DFT results

Compound	Case	Functional	Remark	Result
WCl6 on fluorinated m-HfO2(-111), surface F density 18.3 × 10¹⁴ cm⁻²	0.76 intact molecules per nm²	ωB97M-V//r2SCAN+rVV10	not checked against measurements; the surface is metastable, as it has a lower form	adsorbate binding energy Eb (more negative = stronger binding) -0.58 eV
HexSH adsorbed on Si(100)-(2×1), with one H on each dimer atom	coverage 0.85 per nm², intact	RPBE-D3//r2SCAN+rVV10	not checked against measurements	adsorbate binding energy Eb (more negative = stronger binding) -0.42 eV
CH3CH2NHCH3 on Ir(111)	-	RPBE//rev-vdW-DF2	the same calculation in rev-vdW-DF2 missed its lab check	adsorption energy ΔE_ads (exothermic negative) -0.37 eV; E_form (ref. CH4(g), NH3(g), H2(g)) 2.53 eV
C2H4 on H-covered Ru(0001) (θ_H = 1 ML, fcc hollows)	0.99 intact molecules per nm²	rev-vdW-DF2	not checked against measurements	adsorbate binding energy Eb (more negative = stronger binding) -0.19 eV
MoCl5 adsorbed on OH-terminated amorphous SiO2 (4.1 OH nm⁻²)	0.69 intact molecules per nm²	ωB97M-V//r2SCAN+rVV10	the same calculation in r2SCAN+rVV10 missed its lab check; one small patch, and a learned potential made the glass; the surface is metastable, as it has a lower form	adsorbate binding energy Eb (more negative = stronger binding) -0.98 eV
TaCl5 adsorbed on hydroxylated anatase TiO2(001), with 4.7 terminal OH per nm²	coverage 0.78 per nm², intact	r2SCAN+rVV10	not checked against measurements; the real surface's reconstruction is left out	adsorbate binding energy Eb (more negative = stronger binding) -1.57 eV
GaMe2Cl adsorbed on hydroxylated α-Al2O3(0001), with 15.3 bridging OH per nm²	0.73 intact molecules per nm²	r2SCAN+rVV10	not checked against measurements; counts from the monomer, though the vapour can be largely dimers	adsorbate binding energy Eb (more negative = stronger binding) -1.51 eV
MeOH adsorbed on β-Si3N4(0001) with 6.0 F and 6.0 NH per nm²	0.67 intact molecules per nm²	ωB97M-V//r2SCAN+rVV10	not checked against measurements	adsorbate binding energy Eb (more negative = stronger binding) -0.52 eV
MoO2I2 adsorbed on Mo(110) with an B precoverage of 23.2 nm⁻²	slab area 1.12 × 10⁻¹⁴ cm² per cell	RPBE//rev-vdW-DF2	the same calculation in rev-vdW-DF2 missed its lab check on clean surfaces	adsorption energy ΔE_ads (exothermic negative) -0.44 eV
atomic I adsorbed on Al-terminated θ-CuAl2(001) precovered with 10.9 Al per nm²	1.46 nm² cell	optB88-vdW//rev-vdW-DF2	the same calculation in rev-vdW-DF2 missed its lab check on clean surfaces	adsorption energy ΔE_ads (exothermic negative) -2.98 eV; change in adsorbate binding energy from the clean surface (positive = weakened, negative = strengthened) -0.15 eV
adsorbed SiBr4 on unpassivated Ge(100) with a p(2×2) buckled-dimer reconstruction	0.78 intact molecules per nm²	RPBE-D3//r2SCAN+rVV10	the same calculation in r2SCAN+rVV10 missed its lab check; at best metastable, as a reacted form is lower in r2SCAN+rVV10	adsorbate binding energy Eb (more negative = stronger binding) -0.51 eV
SiHF3 adsorbed on Ni-terminated δ-Ni2Si(100) (axes b < a < c)	-	optB88-vdW//rev-vdW-DF2	the same calculation in rev-vdW-DF2 missed its lab check; some starts fell apart, so it may be short-lived	adsorption energy ΔE_ads (exothermic negative) -0.99 eV; E_form (ref. HF(g), SiH4(g), H2(g)) -5.06 eV
AlEt3 adsorbed on hydroxylated wurtzite ZnO(10-10), with 3.0 terminal OH, 3.0 bridging OH and 3.0 H2O per nm²	0.75 intact molecules per nm²	ωB97M-V//r2SCAN+rVV10	not checked against measurements; counts from the monomer, though the vapour can be largely dimers; a bond of the surface opens	adsorbate binding energy Eb (more negative = stronger binding) -1.81 eV
SiHCl3 adsorbed on amorphous InGaZnO4 with 6.9 OH per nm²	coverage 0.86 per nm², intact	HSE06-D3//r2SCAN+rVV10	not checked against measurements; one small patch, and a learned potential made the glass; the surface is metastable, as it has a lower form; at best metastable, as a reacted form is lower in r2SCAN+rVV10; a bond of the surface opens	adsorbate binding energy Eb (more negative = stronger binding) -1.43 eV
HCl adsorption on clean Ia-3 In2O3(111)	0.56 intact molecules per nm²	RPA+rSE@PBEsol//r2SCAN+rVV10	not checked against measurements; at best metastable, as a reacted form is lower in r2SCAN+rVV10	adsorbate binding energy Eb (more negative = stronger binding) -0.36 eV
AlEt3 adsorbed on bare Ti(0001)	0.84 intact molecules per nm²	vdW-DF2	the same calculation in r2SCAN+rVV10 missed its lab check; counts from the monomer, though the vapour can be largely dimers; at best metastable, as a reacted form is lower in r2SCAN+rVV10	adsorbate binding energy Eb (more negative = stronger binding) -1.40 eV